DFT results

| formula | case | method | remark | result |
|---|---|---|---|---|
| surface reaction HI(ads) + O(ads) → OH(ads) + I(ads) on Si-terminated IrSi(011) (b < a < c setting) | - | harmonic transition-state theory on optB88-vdW//rev-vdW-DF2 | the same calculation in rev-vdW-DF2 missed its lab check on barriers | log10(k_f/s⁻¹) at 200 °C, per site at unit coverages 11.3; log10(k_f/s⁻¹) at 300 °C, per site at unit coverages 11.5; log10(k_f/s⁻¹) at 400 °C, per site at unit coverages 11.7; log10 k_b (s⁻¹ per site, unit coverages) at 300 °C -8.4 |
| the reaction CHC* → C2* + H* on Ru(0001) precovered with 3.9 CN per nm² | 1.02 nm² cell | harmonic transition-state theory on r²SCAN+rVV10//rev-vdW-DF2 | the same calculation in rev-vdW-DF2 missed its lab check on clean surfaces' barriers | log₁₀ of the forward rate constant k_f (s⁻¹) at 200 °C -0.7; log₁₀ of the forward rate constant k_f (s⁻¹) at 300 °C 1.8; log₁₀ of the forward rate constant k_f (s⁻¹) at 400 °C 3.5; log10 k_b (s⁻¹ per site, unit coverages) at 300 °C 7.0 |
| CHCC(O)CCHCHC(a) → CCHCHCC(C)O(a) + CH(a) on the iridium (111) surface | - | harmonic transition-state theory on optB88-vdW//rev-vdW-DF2 | the same calculation in rev-vdW-DF2 missed its lab check on barriers | log₁₀ of the forward rate constant k_f (s⁻¹) at 200 °C -0.4; log₁₀ of the forward rate constant k_f (s⁻¹) at 300 °C 2.0; log₁₀ of the forward rate constant k_f (s⁻¹) at 400 °C 3.7; log10 k_b (s⁻¹ per site, unit coverages) at 300 °C -0.5 |
| bond scission of adsorbed SiH2OH that gives SiHOH* and H* on molybdenum (321) | - | harmonic transition-state theory on RPBE//rev-vdW-DF2 | - | log₁₀ of the forward rate constant k_f (s⁻¹) at 200 °C 13.0; log₁₀ of the forward rate constant k_f (s⁻¹) at 300 °C 13.1; log₁₀ of the forward rate constant k_f (s⁻¹) at 400 °C 13.1; log10 k_b (s⁻¹ per site, unit coverages) at 300 °C 8.7 |
| reaction AlH3(N(CH3)3)* → AlH2(N(CH3)3)* + H* on Al-terminated γ-TiAl(110) | - | harmonic transition-state theory on rev-vdW-DF2 | this method missed its lab check on barriers | log₁₀ of the forward rate constant k_f (s⁻¹) at 200 °C 11.3; log₁₀ of the forward rate constant k_f (s⁻¹) at 300 °C 11.6; log₁₀ of the forward rate constant k_f (s⁻¹) at 400 °C 11.8; log10 k_b (s⁻¹ per site, unit coverages) at 300 °C 9.4; log10 of the reactive sticking coefficient at 300 °C 0.0 |
| Ni(CH2CHCH2)2(a) → Ni(CH2CHCH2)(CH2CCH2)(a) + H(a) on the Si-terminated (111) face of NiSi2 | - | harmonic transition-state theory on r²SCAN+rVV10//rev-vdW-DF2 | the same calculation in rev-vdW-DF2 missed its lab check on barriers; the barrier may be too low, as DFT didn't follow the whole path | log₁₀ of the forward rate constant k_f (s⁻¹) at 200 °C -1.0; log₁₀ of the forward rate constant k_f (s⁻¹) at 300 °C 1.6; log₁₀ of the forward rate constant k_f (s⁻¹) at 400 °C 3.4; log10 k_b (s⁻¹ per site, unit coverages) at 300 °C 2.1; log10 of the reactive sticking coefficient at 300 °C 0.0 |
| reaction Rh(CH2CHCH2)3* + H* → Rh(CH2CHCH2)2* + CH3CHCH2* on the Rh(211) surface | - | harmonic transition-state theory on optB88-vdW//rev-vdW-DF2 | the same calculation in rev-vdW-DF2 missed its lab check on barriers; the saddle is only one stage's, and another may be higher; DFT didn't follow the whole path | log10(k_f/s⁻¹) at 200 °C, per site at unit coverages 0.2; log10(k_f/s⁻¹) at 300 °C, per site at unit coverages 2.3; log10(k_f/s⁻¹) at 400 °C, per site at unit coverages 3.8; log10 k_b (s⁻¹ per site, unit coverages) at 300 °C -5.0 |
| SiH3Cl(a) → SiH3(a) + Cl(a) on the Si-terminated (10-12) face of TaSi2 | - | harmonic transition-state theory on RPBE//rev-vdW-DF2 | it probably has a faster way to split | log₁₀ of the forward rate constant k_f (s⁻¹) at 200 °C 9.7; log₁₀ of the forward rate constant k_f (s⁻¹) at 300 °C 10.2; log₁₀ of the forward rate constant k_f (s⁻¹) at 400 °C 10.5; log10 k_b (s⁻¹ per site, unit coverages) at 300 °C 6.8; log10 of the reactive sticking coefficient at 300 °C -5.1 |